Calculated properties

| crystal | system | theory | remark | result |
|---|---|---|---|---|
| vacuum-separated HfO₂ (111) slab containing 5 cation planes and constructed from the non-centrosymmetric orthorhombic structure (space group Pca2_1) | polar along c, F⁻ addition (positive face) paired with O-to-F exchange (negative face), 1 of each per cell, in-plane area 45 Å² | one-shot HSE06 on r2SCAN+rVV10 orbitals and geometries | this method missed its lab check; the k-mesh can miss a band edge | ionisation energy I from bulk Ev at the surface with positive bound charge 8.69 eV; IE from the bulk valence band edge (P⁻ face) 8.03 eV |
| a free-standing (001) film of 6 cation layers cut from monoclinic (P21/c) Hf0.5Zr0.5O2 | Hf and Zr in alternate planes, with 2 × (O added as a peroxide) on each face per 27 Å² cell | one-shot HSE06 on r2SCAN+rVV10 orbitals and geometries | this method missed its lab check; the k-mesh can miss a band edge | ionization energy from the bulk VBM at the surface with the higher vacuum level 9.58 eV; ionisation potential from the bulk valence band maximum at the lower-vacuum-level face 9.54 eV |